DD-PBE0 on HSE06 geometries run on rutile SnO2 [P42/mnm], Ir on Sn's site, charge +2, spin 1/2, about D2h symmetry finished: spin population summed over all Ir atoms = 0.57 electrons, spin population summed over all O atoms = 0.43 electrons, spin population summed over all Sn atoms = 0.00 electrons